Calculated properties

Cu₂S (copper sulfide) (space group Cmcm)
functional: HSE
calculated direct gap Eg^dir: 1.71 eV
density: 5.13 g/cm^3
measured: Cu2S (chalcocite, monoclinic, P21/c): density = 5.7 g/cm³; Cu2S (γ (chalcocite), P21/c): smallest direct gap = 1.83 eV (film, 300 K, transmission and reflection)